crystal & space group & case & functional & remark & result \\
\hline
ordered KSn$_{0.5}$Ge$_{0.5}$Cl$_3$ & Pm & +1.5% biaxial strain in the (100) plane, other dimensions held & r²SCAN & doubtful & directional harmonic mean hole mass ⟨1/m$_h$*⟩⁻¹ 0.966 mₑ \\
SnSiO4 & Cmmm & -3% biaxial strain in the (001) plane & PET-OMat-S (machine-learned potential) & - & volume per atom 9.8 Å³ per atom \\